| compound | theory | remark | energy change on swapping places with a surface atom [eV] |
|---|---|---|---|
| single Co adatom on one layer of pseudomorphic Ru on Ta(110) | PBEsol | it's partly embedded in the top layer; functionals disagree on its spin; the clean slab's structure differs between functionals; the added element's arrangement is assumed | 0.396 |